{"compound": "RhNiCu2Al4", "space_group": "Imm2", "method": "PBEsol", "bulk modulus B [GPa]": 160}
{"compound": "WPt7", "space_group": "I4/mmm", "method": "MACE-MPA-0 (machine-learned potential)", "bulk modulus B [GPa]": 269}
{"compound": "Mg3ZnSe3Te", "space_group": "Pmm2", "method": "MACE-MPA-0 (machine-learned potential)", "bulk modulus B [GPa]": 47}
{"compound": "MnN", "space_group": "I4/mmm", "method": "BEEF-vdW", "bulk modulus B [GPa]": 194}
{"compound": "CsCuC2", "space_group": "P42/mmc", "method": "PBEsol", "bulk modulus B [GPa]": 29}
{"compound": "MgCuP", "space_group": "P4/nmm", "method": "PET-OMat-S (machine-learned potential)", "bulk modulus B [GPa]": 93}
{"compound": "Ir2AlIn", "space_group": "P-3m1", "method": "MACE-MPA-0 (machine-learned potential)", "bulk modulus B [GPa]": 199}
{"compound": "Hf4Pd3Au", "space_group": "Pm", "method": "MACE-MPA-0 (machine-learned potential)", "bulk modulus B [GPa]": 137}
{"compound": "Fe4PtPd2Ni3", "space_group": "P4mm", "method": "PBEsol", "bulk modulus B [GPa]": 214}
{"compound": "BaSrHgP2", "space_group": "Cmc21", "method": "SevenNet-l3i5 (machine-learned potential)", "bulk modulus B [GPa]": 39}
{"compound": "PdNi3", "space_group": "I4/mmm", "method": "PET-OMat-S (machine-learned potential)", "bulk modulus B [GPa]": 188}
{"compound": "Ag5Ni3", "space_group": "P2/m", "method": "MACE-MPA-0 (machine-learned potential)", "bulk modulus B [GPa]": 106}
{"compound": "ZrTaNi2Ge4", "space_group": "P4mm", "method": "SevenNet-l3i5 (machine-learned potential)", "bulk modulus B [GPa]": 145}
{"compound": "Rb2TlAs", "space_group": "Amm2", "system": "on the lattice of Cs2TlAs", "method": "SevenNet-0 (machine-learned potential)", "remark": "doubtful: it relaxed to a cell whose proportions differ from the given one's by over 8%", "bulk modulus B [GPa]": 4}
{"compound": "europium", "space_group": "P63/mmc", "method": "HSE06", "bulk modulus B [GPa]": 11, "measured": "Eu (Im-3m): bulk modulus = 8.3 GPa"}
{"compound": "Mg2Al", "space_group": "Cmcm", "method": "SevenNet-l3i5 (machine-learned potential)", "bulk modulus B [GPa]": 45}
{"compound": "YSe", "space_group": "P63mc", "method": "BLYP", "remark": "doubtful: it relaxed to a cell whose proportions differ from the given one's by over 8%", "bulk modulus B [GPa]": 42, "measured": "YSe (Fm-3m): bulk modulus = 82 GPa"}
{"compound": "ZrTeS4", "space_group": "P2/m", "method": "rev-vdW-DF2", "bulk modulus B [GPa]": 34}
{"compound": "SrWF6", "space_group": "Fm-3m", "method": "WC", "bulk modulus B [GPa]": 56}
{"compound": "elemental bromine", "space_group": "I4/mmm", "method": "rVV10", "bulk modulus B [GPa]": 28, "measured": "Br (solid, Cmce): bulk modulus = 14.3 GPa"}
{"compound": "TiAl3-type Pd3In", "space_group": "I4/mmm", "method": "PET-OMat-S (machine-learned potential)", "bulk modulus B [GPa]": 140}
{"compound": "Pd5AuC2", "space_group": "C2", "method": "MACE-MPA-0 (machine-learned potential)", "bulk modulus B [GPa]": 128}
{"compound": "Rb2AuCuSe2", "space_group": "C2/m", "method": "r2SCAN", "bulk modulus B [GPa]": 17}
{"compound": "Sc3BiO", "space_group": "Pm-3m", "system": "on the lattice of Sc3InO", "method": "MACE-MPA-0 (machine-learned potential)", "bulk modulus B [GPa]": 112}